Q: What does PET-OMAD-S (machine-learned potential) give for N4VWZr2 (Cm)?
A: The G_VRH is 153.3 GPa, the VRH-averaged elastic modulus E is 387.2 GPa, the Poisson's ratio (Hill) is 0.263, the polycrystalline longitudinal elastic wave velocity vl is 7.195 km s⁻¹, the transverse sound velocity vt of the polycrystalline aggregate is 4.083 km s⁻¹ and the Debye temperature from elastic constants is 613.7 K.